Calculated properties

BaIrRh2In4 in R-3m, No. 166, (11-20) biaxial strain, ε = +4.5%; DFT-PBEsol; DOS near EF (about ±0.2 eV): 0.566 states/eV per atom; total energy per atom referenced to zero strain: 32.47 meV per atom; direction-averaged in-plane stress σip (positive for tension): 4.641 GPa
Nb2S3Te, freestanding sheet; WC; DOS near EF (about ±0.2 eV): 0.846 states/eV per atom
Pt5LiAg2 in I4/mmm, No. 139, biaxially strained by +3% in the (001) plane, cell otherwise fixed; DFT (r2SCAN); DOS near EF (about ±0.2 eV): 0.624 states/eV per atom; direction-averaged in-plane stress σip (positive for tension): 10.47 GPa
MoPt in Pmma, +0.5% uniaxial strain along [100]; DFT (LDA); DOS near EF (about ±0.2 eV): 0.761 states/eV per atom; mean Fermi velocity ⟨vF⟩: 3.676 10⁵ m/s
CuAgGaBO4 in I-4, No. 82; DFT-PBEsol; DOS near EF (about ±0.2 eV): 0.515 states/eV per atom
Ta2W3Ni in C2, at 8 GPa; r2SCAN+SOC; DOS near EF (about ±0.2 eV): 0.881 states/eV per atom
Au4Pd4Ge in I4/mmm, No. 139; DFT (LDA); DOS near EF (about ±0.2 eV): 0.403 states/eV per atom
Ta4Nb3W in P4/mmm, No. 123, uniaxial strain ∥ [100]: +1.6%, transverse dimensions constant; DFT (r2SCAN); DOS near EF (about ±0.2 eV): 1.248 states/eV per atom; total energy per atom referenced to zero strain: 3.656 meV per atom; stress along the uniaxial loading direction (positive for tension): 4.355 GPa
PtAl5 in P-3m1, No. 164, using the NiAl5 cell parameters; hybrid DFT (HSE06); DOS near EF (about ±0.2 eV): 0.282 states/eV per atom
USn in Pm-3m, No. 221; HSE03; DOS near EF (about ±0.2 eV): 0.886 states/eV per atom; spin polarization P close to the Fermi level: 50.04 %; largest on-site spin moment: 2.798 μB
MgAu2Al in Fm-3m, No. 225; DFT (LDA); DOS near EF (about ±0.2 eV): 0.264 states/eV per atom; mean Fermi velocity ⟨vF⟩: 13.27 10⁵ m/s
Cr2TaMoC4 in Pmm2, No. 25, -1.5% strain applied along the [010] axis; N12; DOS near EF (about ±0.2 eV): 0.501 states/eV per atom
CuAuBiSn2 in P3m1, No. 156; DFT (LDA); DOS near EF (about ±0.2 eV): 0.435 states/eV per atom
TaRhCoCu in F-43m, No. 216; SCAN; DOS near EF (about ±0.2 eV): 0.266 states/eV per atom; mean Fermi velocity ⟨vF⟩: 4.006 10⁵ m/s
Mn2NiAl3 in P4/mmm, No. 123; DFT-PBEsol; DOS near EF (about ±0.2 eV): 0.498 states/eV per atom; spin polarization P close to the Fermi level: -29.76 %; largest on-site spin moment: 2.129 μB; MAE (positive for easy axis): 0.118 meV per atom; E_MCA/V (easy axis positive): 1.533 MJ/m³; orbital magnetic moment of the most magnetic element: 0.029 μB
Pd5Ag2Te in I4mm, No. 107, -2.4% strain applied along the [001] axis; hybrid DFT (HSE06); DOS near EF (about ±0.2 eV): 0.253 states/eV per atom; total energy per atom referenced to zero strain: 2.810 meV per atom; stress along the uniaxial loading direction (positive for tension): -2.422 GPa
ZrTiPd2 in P4/mmm, No. 123; DFT (LDA); DOS near EF (about ±0.2 eV): 0.921 states/eV per atom; mean Fermi velocity ⟨vF⟩: 3.703 10⁵ m/s
MgIn2Ga in I-4m2, No. 119; DFT (r2SCAN); DOS near EF (about ±0.2 eV): 0.355 states/eV per atom; mean Fermi velocity ⟨vF⟩: 13.12 10⁵ m/s
VReSe4 in Cm, No. 8, external pressure of 4 GPa; r2SCAN-L; DOS near EF (about ±0.2 eV): 0.365 states/eV per atom
YB6 in Pm-3m, No. 221, +2% strain applied along the [111] axis; PBEsol+SOC; DOS near EF (about ±0.2 eV): 0.122 states/eV per atom
Ba3Zn2Sn4 in C2/m, No. 12, (001) biaxial strain, ε = -1%; hybrid DFT (HSE06); DOS near EF (about ±0.2 eV): 0.207 states/eV per atom; total energy per atom referenced to zero strain: 1.963 meV per atom; direction-averaged in-plane stress σip (positive for tension): -0.932 GPa
AuZn5 in F-43m, No. 216; DFT (LDA); DOS near EF (about ±0.2 eV): 0.338 states/eV per atom
Y2TiIrSi2 in P-4m2, on the lattice of Y2TiCoSi2; vdW-DF-cx; DOS near EF (about ±0.2 eV): 1.107 states/eV per atom
La4InGaN2 in P-6m2, on the lattice of Sc4InGaN2; DFT (r2SCAN); DOS near EF (about ±0.2 eV): 0.731 states/eV per atom